First-principles data

formula & system & theory & remark & initial-state contribution to the In 1s binding energy shift from the average over In atoms in the defect-free film [eV] & initial-state contribution to the In 1s binding energy shift, referenced to the same atom with no defect present [eV] \\
\hline
amorphous In-Ga-Zn oxide (In:Ga:Zn = 4:1:1) & In atom (bonded to 5 O; 2.81 Å from the defect) at an O vacancy holding one H (charge +1; as H on metal; the missing O was bonded to 2 In, 1 Ga and 1 Zn; nearest metals Ga at 2.0 Å, Zn at 2.2 Å, In at 2.4 Å, In at 2.6 Å and In at 2.8 Å) & DFT-r2SCAN & not checked against measurements; a learned potential made the glass; without the cell's charged background, about 0.2 eV higher per unit of positive charge; with the core hole its sign may differ & 0.31 & 0.12 \\